Crystal & Space group & Case & Method & Remark & Surface energy σ [J m⁻²] \\
\hline
Nb$_2$Al$_3$(100) surface & C2/m, monoclinic & 6.9 Å thick film & MS1 & doubtful: it includes the strain energy of another functional's geometry & 1.9 \\
Ta$_4$W$_2$Mo$_3$(10-10) surface & P-3m1, trigonal & 11.7 Å thick film & r2SCAN & - & 3.4 \\
Si$_3$C$_2$Ge(010) surface & Cm, monoclinic & 6.2 Å thick film & r2SCAN & - & 1.5 \\
Ba$_6$Mg$_2$In(001) surface & Fmmm, orthorhombic & 9.1 Å thick film & r2SCAN & - & 0.4 \\
FeIr2 & C2/m & (100) surface, 14.0 Å film & PBEsol & not the ground state & 3.2 \\
MgMnGe(100) surface & P4/nmm, tetragonal & 9.6 Å thick film & PBEsol & - & 1.5 \\
HgZn$_3$S$_3$Te(11-20) surface & P3m1, trigonal & 8.0 Å thick film & LDA & doubtful: it includes the strain energy of another functional's geometry & 0.3 \\
PdNi & C2/m & (001) surface, 13.0 Å film & WC & doubtful: it includes the strain energy of another functional's geometry & 2.2 \\
zinc-blende ZnPo(110) surface & - & 6.7 Å thick film & PET-MAD-S 1.6 (machine-learned potential) & - & 0.3 \\
Nb$_2$Ir$_2$In(100) surface & P4/mbm, tetragonal & 3.8 Å thick film & rev-vdW-DF2 & doubtful: it includes the strain energy of another functional's geometry & 2.2 \\
SrAgP(11-20) surface & P6$_3$/mmc, hexagonal & 6.5 Å thick film & PET-OMAD-S+D3(BJ) (machine-learned potential) & - & 1.5 \\
Sc2Pt5Zn & Pbam & (100) surface, 11.1 Å film & r2SCAN+SOC & doubtful: it includes the strain energy of another functional's geometry & 2.1 \\
BaCaBiBr & R-3m & (10-11) surface, 4.5 Å film & PBEsol & - & 0.4 \\
LiAgSO4 & I-4 & (100) surface, 7.6 Å film & MACE-MPA-0 (machine-learned potential) & - & 0.3 \\
PtCu$_4$(001) surface & I4/m, tetragonal & 7.4 Å thick film & MEAM (force field) & - & 1.6 \\
Pd$_2$B(001) surface & Pnnm, orthorhombic & 4.7 Å thick film & BEEF-vdW & doubtful: it includes the strain energy of another functional's geometry & 1.8 \\